DFT results

the dissociation of adsorbed BOH into adsorbed OH and B on W(110) was studied in RPBE//rev-vdW-DF2 (remark: not checked against measurements), where its ΔE_rxn (species adsorbed separately) equals 0.38 eV. Within rev-vdW-DF2, the reaction CCHN* → CHC* + N* on Al/Ni-terminated NiAl(110) (remark: not checked against measurements) is found to have a ΔE_rxn (species adsorbed separately) of -0.05 eV. the decomposition of adsorbed Ir(CH₃C(CH₂)CH₃)F₅ to adsorbed IrF₅ and CH₃C(CH₂)CH₃ species on the Al/Ir-terminated (110) surface of IrAl was studied in optB88-vdW//rev-vdW-DF2 (remark: this method puts whole depositions too far uphill), where its ΔE_rxn (species adsorbed separately) equals -0.75 eV. The reaction Mo(CO)6 → Mo(CO)5* + CO* at a full inhibitor layer of trimethylamine (bound by NMe3 → C3H8N* + ½ H2; 3.3 per nm²) on bare Mo(110) (1.54 nm² cell) was studied in optB88-vdW//r²SCAN+rVV10 (remark: not checked against measurements), where its reaction energy from the separated reactants to the adsorbed products equals -1.98 eV. Within optB88-vdW//rev-vdW-DF2, the dissociation of adsorbed CHOH into adsorbed HCO and H on Ir(111) (remark: not checked against measurements) is found to have a ΔE_rxn (species adsorbed separately) of -0.29 eV. H₂* + Cl* → HCl* + H* on the silicon-terminated (112) surface of tetragonal MoSi₂ was studied in RPBE//rev-vdW-DF2 (remark: not checked against measurements), where its ΔE_rxn (species adsorbed separately) equals 0.77 eV. Within r²SCAN+rVV10//rev-vdW-DF2, the reaction Ru(Me-amd)2(CO)* → Ru(Me-amd)2* + CO* on Ru(0001) (Me-amd: N,N'-dimethylacetamidinate) (remark: this method puts whole depositions too far uphill) is found to have a ΔE_rxn (species adsorbed separately) of -0.15 eV. The reaction O-H* + Ru(EtCp)(NC4H4) → O-Ru(EtCp)* + pyrrole (Ru(EtCp)(NC4H4) = (ethylcyclopentadienyl)(pyrrolyl)ruthenium) at a full inhibitor layer of (dimethylamino)trimethylsilane (bound by SiMe3(NMe2) + H* → SiC3H9* + C2H7N; 0.7 per nm²) on methylated a-SiO₂ (SiOCH model) with 2.8 Si-CH₃ and 1.4 OH per nm² (in-plane cell area 1.45 nm²) was studied in HSE06-D3(BJ)//r²SCAN+rVV10 (remark: not checked against measurements; one patch of a glass that a learned potential made; the slab may have a lower form), where its reaction energy from the separated reactants to the adsorbed products equals 0.53 eV and its energy of the separated products relative to the separated reactants equals 1.44 eV.